lithium lead tungsten fluoride LiPbWF8 (I-4) by r²SCAN+U shifted to the HSE06 gap -> photon energy at which the direct absorption coefficient reaches 1 μm⁻¹ 4.32 eV, calculated onset energy in excess of the band gap Eg 1.20 eV, photon energy at which the direct absorption coefficient reaches 10 μm⁻¹ 5.58 eV, α at 589 nm (direct transitions only) 0.00 per μm, limiting efficiency of a 0.5-micrometre-thick solar cell based on the direct absorption spectrum 0.6 %
delafossite CuScO2 (R-3m) by r²SCAN shifted to the HSE06 gap -> photon energy at which the direct absorption coefficient reaches 1 μm⁻¹ 3.65 eV, calculated onset energy in excess of the band gap Eg 0.05 eV, photon energy at which the direct absorption coefficient reaches 10 μm⁻¹ 3.73 eV, α at 589 nm (direct transitions only) 0.00 per μm, limiting efficiency of a 0.5-micrometre-thick solar cell based on the direct absorption spectrum 0.7 %
C14H15BrN2O (P-1) by r²SCAN+rVV10 shifted to the HSE06 gap -> photon energy at which the direct absorption coefficient reaches 1 μm⁻¹ 4.19 eV, calculated onset energy in excess of the band gap Eg 0.04 eV, photon energy at which the direct absorption coefficient reaches 10 μm⁻¹ 4.19 eV, α at 589 nm (direct transitions only) 0.00 per μm, limiting efficiency of a 0.5-micrometre-thick solar cell based on the direct absorption spectrum 0.0 %
radium calcium bromide RaCaBr4 (P2/c) by r²SCAN+rVV10 shifted to the HSE06 gap -> photon energy at which the direct absorption coefficient reaches 1 μm⁻¹ 5.61 eV, calculated onset energy in excess of the band gap Eg 0.11 eV, photon energy at which the direct absorption coefficient reaches 10 μm⁻¹ 6.35 eV, α at 589 nm (direct transitions only) 0.00 per μm, limiting efficiency of a 0.5-micrometre-thick solar cell based on the direct absorption spectrum 0.0 %
87R-SiC (R3m) by r²SCAN shifted to the HSE06 gap -> photon energy at which the direct absorption coefficient reaches 1 μm⁻¹ 4.63 eV, calculated onset energy in excess of the band gap Eg 1.74 eV, photon energy at which the direct absorption coefficient reaches 10 μm⁻¹ 5.42 eV, α at 589 nm (direct transitions only) 0.00 per μm, limiting efficiency of a 0.5-micrometre-thick solar cell based on the direct absorption spectrum 0.0 %
SrTiGeO5 (P2_1/c) by r²SCAN shifted to the HSE06 gap -> photon energy at which the direct absorption coefficient reaches 1 μm⁻¹ 4.79 eV, calculated onset energy in excess of the band gap Eg 0.20 eV, photon energy at which the direct absorption coefficient reaches 10 μm⁻¹ 5.02 eV, α at 589 nm (direct transitions only) 0.00 per μm, limiting efficiency of a 0.5-micrometre-thick solar cell based on the direct absorption spectrum 0.0 %
BiNiO(AsO4) (P-1) by r²SCAN+U shifted to the HSE06 gap -> photon energy at which the direct absorption coefficient reaches 1 μm⁻¹ 4.53 eV, calculated onset energy in excess of the band gap Eg 0.13 eV, photon energy at which the direct absorption coefficient reaches 10 μm⁻¹ 4.92 eV, α at 589 nm (direct transitions only) 0.00 per μm, limiting efficiency of a 0.5-micrometre-thick solar cell based on the direct absorption spectrum 0.0 %
sodium thallium plutonium fluoride NaTlPuF6 (P-31c) by r²SCAN shifted to the HSE06 gap -> photon energy at which the direct absorption coefficient reaches 1 μm⁻¹ 5.12 eV, calculated onset energy in excess of the band gap Eg 1.33 eV, photon energy at which the direct absorption coefficient reaches 10 μm⁻¹ 7.36 eV, α at 589 nm (direct transitions only) 0.00 per μm, limiting efficiency of a 0.5-micrometre-thick solar cell based on the direct absorption spectrum 0.1 %